Ag₂ClBr in I4̄2d, No. 122, (110) facet, 4.2 Å film / DFT (r2SCAN) / surface energy per unit area 0.14 J m⁻²
PaCl4 in I41/amd, (001) surface, 13.1 Å film / DFT (PBEsol) / surface energy per unit area 0.14 J m⁻²
ScSrP in P4/nmm, No. 129, (100) facet, 22.9 Å film / PET-OMAD-S (machine-learned potential) / surface energy per unit area 0.74 J m⁻²
Mo₆Ta₅Zr in Immm, No. 71, (001) facet, 13.6 Å film / DFT (r2SCAN) / surface energy per unit area 2.87 J m⁻²
CaNiO3 in I4/mcm, (100) surface, 7.6 Å film / vdW-DF2 (remark: doubtful: it includes the strain energy of another functional's geometry) / surface energy per unit area 0.90 J m⁻²
InPd in C2/m, No. 12, (100) facet, 12.2 Å film / hybrid DFT (HSE06) (remark: doubtful: it includes the strain energy of another functional's geometry) / surface energy per unit area 1.37 J m⁻²
Sc4PtCu2Al in R-3m, (11-20) surface, 11.5 Å film / DFT (r2SCAN) / surface energy per unit area 1.40 J m⁻²
MnCs₂Cl₆ in Fm3̄m, No. 225, (110) facet, 14.3 Å film / hybrid DFT (HSE06) / surface energy per unit area 0.10 J m⁻²
GaIn₂ScN₄ in C2/m, No. 12, (010) facet, 8.0 Å film / LDA (VWN) (remark: doubtful: it includes the strain energy of another functional's geometry) / surface energy per unit area 2.17 J m⁻²
Pd₇Fe₂ in Fmmm, No. 69, (001) facet, 11.6 Å film / DFT (r2SCAN) / surface energy per unit area 1.87 J m⁻²
ErSeO₃Cl in Pnma, No. 62, (010) facet, 10.4 Å film / DFT (PBEsol) / surface energy per unit area 0.37 J m⁻²
Sr2CoWO6 in I4/m, (100) surface, 11.0 Å film / r²SCAN+rVV10 (remark: not the ground state) / surface energy per unit area 1.45 J m⁻²
LaBa₃S₄ in P2/c, No. 13, (110) facet, 11.1 Å film / r²SCAN+SOC (remark: doubtful: it includes the strain energy of another functional's geometry) / surface energy per unit area 0.62 J m⁻²
Cu2O in Cmcm, (100) surface, 5.5 Å film / vdW-DF3-opt2 (remark: doubtful: it includes the strain energy of another functional's geometry) / surface energy per unit area 1.07 J m⁻²
Zn₂AgLa in Fm3̄m, No. 225, (110) facet, 9.7 Å film / r²SCAN+SOC / surface energy per unit area 0.91 J m⁻²
Zr₃Hf₂N₅ in I4/mmm, No. 139, (110) facet, 9.1 Å film / r²SCAN+SOC (remark: doubtful: it includes the strain energy of another functional's geometry) / surface energy per unit area 1.66 J m⁻²
Rh₂Ta in I4₁/amd, No. 141, (101) facet, 7.6 Å film / DFT (PBEsol) / surface energy per unit area 3.05 J m⁻²
Hf₄SiP in P4/mcc, No. 124, (101) facet, 8.1 Å film / PET-OMAD-S (machine-learned potential) / surface energy per unit area 2.06 J m⁻²
Sn₂ZnNiPt₂La₃ in Amm2, No. 38, (010) facet, 19.4 Å film / HSEsol (remark: doubtful: it includes the strain energy of another functional's geometry) / surface energy per unit area 1.16 J m⁻²
Ni₃Co₃W₂ in R32, No. 155, (101̄0) facet, 9.7 Å film / HISS (remark: doubtful: it includes the strain energy of another functional's geometry) / surface energy per unit area 3.05 J m⁻²
CoRh₄V₄ in I4/mmm, No. 139, (001) facet, 7.3 Å film / DFT (r2SCAN) / surface energy per unit area 2.86 J m⁻²
rock-salt neptunium nitride, (001) facet, 9.6 Å film / DFT (r2SCAN) (remark: doubtful: it includes the strain energy of another functional's geometry) / surface energy per unit area 1.14 J m⁻²
Cs₂Te₃ in Immm, No. 71, (100) facet, 4.4 Å film / PET-MAD-S 1.6 (machine-learned potential) / surface energy per unit area 0.12 J m⁻²
GaBa₄ in I4/m, No. 87, (001) facet, 12.5 Å film / DFT (PBEsol) / surface energy per unit area 0.54 J m⁻²